DFT results

- gaseous ReO3H⁻, doublet, anion of: hydridotrioxorhenium: ωB97X-D3(BJ) maximum Hirshfeld spin population on a single O atom 0.33, Hirshfeld spin population on the H atom 0.01
- gaseous PO2Cl⁺, doublet, cation of: chlorodioxophosphorus: ωB97X-D3(BJ) maximum Hirshfeld spin population on a single O atom 0.82, Hirshfeld spin population on the Cl atom 0.08
- gaseous APTES⁺, doublet, cation of: (3-aminopropyl)triethoxysilane: ωB97X-D3(BJ) maximum Hirshfeld spin population on a single O atom 0.03, ρ$_{spin}$ per CH$_3$ group (Hirshfeld) 0.00
- gaseous VO2Cl⁺, doublet, cation of: chlorodioxovanadium: ωB97X-D3(BJ) maximum Hirshfeld spin population on a single O atom 0.92, Hirshfeld spin population on the Cl atom 0.03
- gaseous RuO3F2⁻, doublet, anion of: difluorotrioxoruthenium: ωB97X-D3(BJ) maximum Hirshfeld spin population on a single O atom 0.48, Hirshfeld spin density on each fluorine atom 0.01
- gaseous NbO2Cl⁺, doublet, cation of: chlorodioxoniobium: ωB97X-D3(BJ) maximum Hirshfeld spin population on a single O atom 0.89, Hirshfeld spin population on the Cl atom 0.00